{"compound": "YAlSi", "space_group": "I41md", "system": "(110) surface, 7.2 Å film", "method": "GGA-PBEsol", "surface energy [J/m²]": 1.28}
{"compound": "barium gallium germanide Ba₃Ga₂Ge₂", "space_group": "Immm", "system": "(010) surface, 5.0 Å thick film", "method": "r²SCAN", "surface energy [J/m²]": 0.71}
{"compound": "Ru2CoCu", "space_group": "P-6m2", "system": "(11-20) surface, 5.2 Å film", "method": "PET-OMat-S (machine-learned potential)", "surface energy [J/m²]": 2.43}
{"compound": "niobium molybdenum ruthenium carbide NbMoRuC", "space_group": "P6̄m2", "system": "(112̄0) surface, 6.0 Å thick film", "method": "GGA-PBEsol", "surface energy [J/m²]": 2.94}
{"compound": "tantalum tungsten carbide Ta₄WC₅", "space_group": "I4/mmm", "system": "(001) surface, 11.0 Å thick film", "method": "r2SCAN+SOC", "remark": "doubtful: it includes the strain energy of another functional's geometry", "surface energy [J/m²]": 1.67}
{"compound": "Sc2NO", "space_group": "C2/c", "system": "(001) surface, 8.9 Å film", "method": "WC", "remark": "doubtful: it includes the strain energy of another functional's geometry", "surface energy [J/m²]": 1.46}
{"compound": "Ir2CoAl", "space_group": "P3m1", "system": "(11-20) surface, 6.8 Å film", "method": "MACE-MPA-0 (machine-learned potential)", "surface energy [J/m²]": 2.19}
{"compound": "lead tin selenide Pb₃Sn₂Se₅", "space_group": "R3̄m", "system": "(112̄0) surface, 8.5 Å thick film", "method": "LDA", "remark": "doubtful: it includes the strain energy of another functional's geometry", "surface energy [J/m²]": 0.44}
{"compound": "Ti-Nb-Ru compound Ti₂Nb₃Ru₅", "space_group": "C2/m", "system": "(100) surface, 19.4 Å thick film", "method": "HSEsol", "remark": "doubtful: it includes the strain energy of another functional's geometry", "surface energy [J/m²]": 2.66}
{"compound": "Ga₅P₂AsSb₂ (100)", "space_group": "Imm2", "system": "8.1 Å thick film", "method": "HSE06", "surface energy [J/m²]": 0.60}
{"compound": "cesium rubidium sodium arsenide Cs₃RbNa₂As₂", "space_group": "P3m1", "system": "(112̄0) surface, 10.8 Å thick film", "method": "MS-B86bl", "remark": "doubtful: it includes the strain energy of another functional's geometry", "surface energy [J/m²]": 0.18}
{"compound": "SrGaSi", "space_group": "P-6m2", "system": "(11-20) surface, 16.6 Å film", "method": "PET-OMAD-S (machine-learned potential)", "surface energy [J/m²]": 0.79}